Calculated properties

We ran r2SCAN on CdBi2O [P2/m, no. 10] (wavelength: 633, thickness: 10) and found that its reflectance at 633 nm is 78 %, its localized surface plasmon resonance quality factor −ε_1/ε_2 at 633 nm is 0.71, its L* colour parameter is 91, its red–green coordinate a* is -1, its b* is 1 and its C* value in CIELAB colour space is 1. When Ti3V2O6 [C2/m, no. 12] (wavelength: 633, thickness: 10) is calculated with r2SCAN, the reflectance at 633 nm is 45 %, the localized surface plasmon resonance quality factor −ε_1/ε_2 at 633 nm is 0.00, the L* colour parameter is 71, the red–green coordinate a* is 0.00, the b* is 7 and the C* value in CIELAB colour space is 7. We ran r2SCAN on NiCrO2 [P21/m, no. 11] (wavelength: 633, thickness: 10) and found that its reflectance at 633 nm is 23 %, its localized surface plasmon resonance quality factor −ε_1/ε_2 at 633 nm is 0.00, its L* colour parameter is 58, its red–green coordinate a* is 0.00, its b* is -8 and its C* value in CIELAB colour space is 8. We ran r2SCAN on Ca3Y2Te2SeS2 [R3m, no. 160] (wavelength: 633, thickness: 10) and found that its reflectance at 633 nm is 17 %, its localized surface plasmon resonance quality factor −ε_1/ε_2 at 633 nm is 0.00, its L* colour parameter is 48, its red–green coordinate a* is 7, its b* is -3 and its C* value in CIELAB colour space is 7.